Calculated properties

PBEsol on HSE06 geometries run on baddeleyite-type hafnium dioxide, Ta_Hf–Sn_Hf center, charge 0, spin 1/2, about C1 symmetry, nucleus: Hf with 7 O at 2.05 to 2.24 Å, 3.96 Å from the atom with the most spin (remark: hardly checked against measurements for such a metal; this charge is never the stable one; the isotropic part lacks core polarization) finished: isotropic ¹⁷⁷Hf hyperfine coupling a = 7.72 MHz, axial ¹⁷⁷Hf hyperfine coupling b (A∥ = a + 2b) = 0.73 MHz